First-principles data

Ti4ZrV3C4 (No. 160) was studied in HSE06 hybrid DFT, where its theoretical band gap equals 0.0 eV.

RbIF6 (No. 148) was studied in DD-RSH-CAM, where its theoretical band gap equals 7.8 eV.

HfTiS4 (No. 164) ((0001) biaxial strain, ε = +3.6%) was studied in rev-vdW-DF2, where its theoretical band gap equals 0.2 eV.

Within DD-RSH-CAM, Al5As4Sb (I-4) (-1.6% uniaxial strain along [001]) is found to have a theoretical band gap of 1.9 eV.

Within r2SCAN meta-GGA, CdZn2S3 (No. 119) (under biaxial strain of +3% in the (001) plane, other dimensions fixed) is found to have a theoretical band gap of 2.0 eV.

Within HSE12s, 3R-NbSe2 (under biaxial strain of +1% in the (0001) plane, other dimensions fixed) is found to have a theoretical band gap of 0.0 eV. Measurements on unstrained NbSe2 (P63/mmc) find a band gap of 0 eV (a metal, no gap).

Hf2GeSiO8 (No. 35) was studied in mTASK, where its theoretical band gap equals 4.8 eV.

Within HISS+SOC, BaPb2N2 (P-3m1) is found to have a theoretical band gap of 1.4 eV.

Within MS-B86bl, TaPt2 (No. 63) is found to have a theoretical band gap of 0.0 eV.

Within r2SCAN meta-GGA, BeHg4Se5 (No. 82) ((001) biaxial strain, ε = +2%) (remark: doubtful: the gap is so narrow that the bands may be crossed or inverted) is found to have a theoretical band gap of 0.0 eV.

Within HSEsol, NbWMoC3 (No. 8) is found to have a theoretical band gap of 0.0 eV.

CsKRbIrH6 (No. 216) was studied in MS1, where its theoretical band gap equals 3.4 eV.

NaYO2 (No. 194) (+1% uniaxial strain parallel to [11-20]) was studied in HSE06 hybrid DFT, where its theoretical band gap equals 5.4 eV.

TaRuPtNi (No. 47) was studied in HISS, where its theoretical band gap equals 0.0 eV.

Cs2PbCl2At2 (No. 139) (-1% uniaxial strain parallel to [110]) was studied in HSE06 hybrid DFT, where its theoretical band gap equals 3.1 eV.

V2TaSn (No. 63) ((001) biaxial strain, ε = -1.5%) was studied in rev-vdW-DF2, where its theoretical band gap equals 0.0 eV.